First-principles data

HfO2 (hafnium oxide) [Pca2_1], vacancy-C pair (Va_O–C_O), charge +3, spin 1/2, on the O site with 3 Hf at a mean 2.10 Å and the O site with 4 Hf at a mean 2.18 Å, about C1 symmetry, nucleus: O with 4 Hf at 2.12 to 2.32 Å, 2.77 Å from the atom with the most spin by DD-PBE0 on HSE06 geometries (remark: the electron may be partly the host's own) => isotropic ¹⁷O hyperfine coupling a -14.1 MHz, axial ¹⁷O hyperfine coupling b (A∥ = a + 2b) -4.92 MHz, quadrupole coupling eQVzz/h of ¹⁷O 0.91 MHz, net spin on the atom (in its Voronoi cell) 0.035 electrons